Calculated properties

SiO2 (amorphous, dried, strained exposed Si, 1.4 free OH/nm²), reaction [C6H5N]H* + MoCl5 → [C6H5N]MoCl4* + HCl at a full inhibitor layer of aniline (bound by aniline → C6H6N* + H*; 1.4 per nm²), less one molecule per cell,, lateral cell area: 1.45 nm² | rev-vdW-DF2//r2SCAN+rVV10 (remark: not checked against measurements; one patch of a glass that a learned potential made; the slab has a lower form) | transition-state energy relative to the separated reactants 1.01 eV | surface reaction barrier starting from the adsorbed state 1.74 eV | E(adsorbed products) − E(separated reactants) -0.19 eV | reaction energy from the separated reactants to the separated products 0.03 eV
bare Cu(111), reaction Hf(NEtMe)4 → Hf(NEtMe)3* + NEtMe* (Hf(NEtMe)4 = tetrakis(ethylmethylamido)hafnium) at a full inhibitor layer of 3-hexyne (bound by hexyne → C6H9* + ½ H2; 2.7 per nm²), 1.48 nm² cell | optB88-vdW//r2SCAN+rVV10 (remark: not checked against measurements; an unconfirmed saddle) | transition-state energy relative to the separated reactants 1.59 eV | surface reaction barrier starting from the adsorbed state 2.63 eV | ΔETS, inhibited minus uninhibited surface, each at its best site 2.70 eV
bare W(110), reaction MoCl5 → MoCl4* + Cl* at a full inhibitor layer of benzaldehyde (bound by benzaldehyde → C7H5O* + ½ H2; 2.0 per nm²), 1.48 nm² cell | rev-vdW-DF2//r2SCAN+rVV10 (remark: not checked against measurements; an unconfirmed saddle; other bonds change too; the inhibitors move aside, over an unknown barrier) | transition-state energy relative to the separated reactants -0.70 eV | surface reaction barrier starting from the adsorbed state 1.10 eV | ΔETS, inhibited minus uninhibited surface, each at its best site 5.44 eV
hydroxylated ZrO2(-111) in the monoclinic phase, with 4.5 bridging OH/nm², reaction Ru(tmm)(CO)3 → Ru(tmm)(CO)2* + CO (Ru(tmm)(CO)3 = tricarbonyl(trimethylenemethane)ruthenium) at a full inhibitor layer of 3-hexyne (bound by hexyne + H* → C6H11*; 3.0 per nm²), less one molecule per cell,, lateral cell area: 1.33 nm² | optB88-vdW//r2SCAN+rVV10 (remark: not checked against measurements; an unconfirmed saddle; the reference layer relaxed to a lower form) | transition-state energy relative to the separated reactants 1.23 eV | surface reaction barrier starting from the adsorbed state 2.00 eV | ΔETS, inhibited minus uninhibited surface, each at its best site 0.60 eV